Computed values

- Bi2Ir2O7 (bismuth iridate) (space group Fd-3m, cubic), under biaxial strain of -0.75% in the (111) plane: DFT (LDA) DOS near EF (about ±0.4 eV) 0.340 states/eV per atom